First-principles data

DFT (r2SCAN) gives a substitutional niobium impurity at the silicon site (NbSi) in α-quartz SiO2 (total magnetization (μB): 1 for q = 0, 2 for q = -1) (remark: such values missed their lab check) a Franck–Condon shift d_FC in charge state 0, from the geometry of charge state -1 of 1.30 eV, a S (q = 0, from the q = -1 geometry) of 34, an effective vibrational energy ħΩ of the charge 0 state along the 0/-1 configuration coordinate of 31 meV, an effective vibrational energy ħΩ of the charge -1 state along the 0/-1 configuration coordinate of 32 meV and a luminescence band width at 0 K for capture of a hole by the defect with charge -1 of 0.62 eV.
DFT (r2SCAN) predicts that a substitutional rhodium impurity at the aluminum site (RhAl) in corundum (Al2O3) (total magnetization (μB): 2 for q = -2, 1 for q = -3) (remark: one charge is never the lowest (negative U); such values missed their lab check) has a Franck–Condon shift d_FC in charge state -2, from the geometry of charge state -3 of 2.84 eV.
DFT (r2SCAN) gives a substitutional beryllium impurity at the hafnium site (BeHf) in baddeleyite-type HfO2 (total magnetization (μB): 1 for q = -1, 0 for q = -2) (remark: it has rearranged away from the named sites; one charge is never the lowest (negative U); from an extrapolated curve; such values missed their lab check) a Franck–Condon shift d_FC in charge state -1, from the geometry of charge state -2 of 0.99 eV and a S (q = -1, from the q = -2 geometry) of 33.
hybrid DFT (HSE06) gives magnesium in an interstitial position (Mg_i) in diamond cubic Si (Fd-3m) (total magnetization (μB): 0 for q = +2, 1 for q = +1) (remark: depends on the cell's size; such values missed their lab check) a Franck–Condon shift d_FC in charge state +2, from the geometry of charge state +1 of 0.01 eV, a S (q = +2, from the q = +1 geometry) of 0.18, an effective vibrational energy ħΩ of the charge +2 state along the +2/+1 configuration coordinate of 32 meV, a Franck–Condon shift d_FC in charge state +1, from the geometry of charge state +2 of 0.01 eV, a S (q = +1, from the q = +2 geometry) of 0.17 and an effective vibrational energy ħΩ of the charge +1 state along the +2/+1 configuration coordinate of 31 meV.
DFT (r2SCAN) gives Pt on Si's site in β-Si3N4 (P63/m) (net spin 0 μB at charge -2 and 1 μB at charge -3) (remark: the spin is unsure; such values missed their lab check) a Franck–Condon shift d_FC in charge state -2, from the geometry of charge state -3 of 1.08 eV and a Franck–Condon shift d_FC in charge state -3, from the geometry of charge state -2 of 1.22 eV.
DD-r²SCAN gives the fluorine–vacancy complex (FN–VGa) in wurtzite GaN (total magnetization (μB): 1 for q = +2, 2 for q = +1) (remark: the spin is unsure; may be a broken-symmetry spin state; such values missed their lab check) a Franck–Condon shift d_FC in charge state +2, from the geometry of charge state +1 of 0.66 eV, a S (q = +2, from the q = +1 geometry) of 17, an effective vibrational energy ħΩ of the charge +2 state along the +2/+1 configuration coordinate of 34 meV, a Franck–Condon shift d_FC in charge state +1, from the geometry of charge state +2 of 0.54 eV, a S (q = +1, from the q = +2 geometry) of 14 and an effective vibrational energy ħΩ of the charge +1 state along the +2/+1 configuration coordinate of 33 meV.
DD-r²SCAN predicts that a Tc atom occupying a Ga lattice site in InGaZnO$_{4}$ (IGZO) (P2/m) (cation-ordered structure, total magnetic moment 1 μB for q = +3 and 2 μB for q = +2) (remark: such values missed their lab check) has a Franck–Condon shift d_FC in charge state +3, from the geometry of charge state +2 of 0.95 eV, a S (q = +3, from the q = +2 geometry) of 23, an effective vibrational energy ħΩ of the charge +3 state along the +3/+2 configuration coordinate of 36 meV, a Franck–Condon shift d_FC in charge state +2, from the geometry of charge state +3 of 1.05 eV, a S (q = +2, from the q = +3 geometry) of 25 and an effective vibrational energy ħΩ of the charge +2 state along the +3/+2 configuration coordinate of 37 meV.
hybrid DFT (HSE06) predicts that zinc in an interstitial position (Zn_i) in alpha-Ge (total magnetization (μB): 0 for q = +2, 1 for q = +1) (remark: such values missed their lab check) has a Franck–Condon shift d_FC in charge state +2, from the geometry of charge state +1 of 0.01 eV, a S (q = +2, from the q = +1 geometry) of 0.72, an effective vibrational energy ħΩ of the charge +2 state along the +2/+1 configuration coordinate of 19 meV, a Franck–Condon shift d_FC in charge state +1, from the geometry of charge state +2 of 0.01 eV, a S (q = +1, from the q = +2 geometry) of 0.71 and an effective vibrational energy ħΩ of the charge +1 state along the +2/+1 configuration coordinate of 19 meV.
HISS gives a vacant oxygen site (VO) in β-Ga2O3 (O site, CN = 3 (Ga), d_avg = 1.87 Å, M = 1 μB (q = +1), 0 μB (q = 0), metastable at q = +1) (remark: one charge is never the lowest (negative U); such values missed their lab check) a Franck–Condon shift d_FC in charge state +1, from the geometry of charge state 0 of 1.43 eV, a S (q = +1, from the q = 0 geometry) of 48, an effective vibrational energy ħΩ of the charge +1 state along the +1/0 configuration coordinate of 26 meV, a Franck–Condon shift d_FC in charge state 0, from the geometry of charge state +1 of 1.57 eV, a S (q = 0, from the q = +1 geometry) of 44 and an effective vibrational energy ħΩ of the charge 0 state along the +1/0 configuration coordinate of 32 meV.
HISS predicts that S on Si's site in 4H-SiC (P63mc) (on the quasi-cubic site of Si, net spin 0 μB at charge 0 and 1 μB at charge -1, in a metastable form at charge 0) (remark: such values missed their lab check) has a Franck–Condon shift d_FC in charge state 0, from the geometry of charge state -1 of 0.59 eV, a S (q = 0, from the q = -1 geometry) of 7.1, an effective vibrational energy ħΩ of the charge 0 state along the 0/-1 configuration coordinate of 79 meV, a Franck–Condon shift d_FC in charge state -1, from the geometry of charge state 0 of 0.53 eV, a S (q = -1, from the q = 0 geometry) of 7.0 and an effective vibrational energy ħΩ of the charge -1 state along the 0/-1 configuration coordinate of 70 meV.
hybrid DFT (HSE06) predicts that a substitutional palladium impurity at the silicon site (PdSi) in zinc-blende SiGe (ordered compound, not a random alloy, M_tot(q = -1) = 1 μB, M_tot(q = -2) = 0 μB) (remark: the spin is unsure; such values missed their lab check) has a Franck–Condon shift d_FC in charge state -1, from the geometry of charge state -2 of 0.17 eV, a S (q = -1, from the q = -2 geometry) of 16, an effective vibrational energy ħΩ of the charge -1 state along the -1/-2 configuration coordinate of 11 meV, a Franck–Condon shift d_FC in charge state -2, from the geometry of charge state -1 of 0.11 eV, a S (q = -2, from the q = -1 geometry) of 13 and an effective vibrational energy ħΩ of the charge -2 state along the -1/-2 configuration coordinate of 8 meV.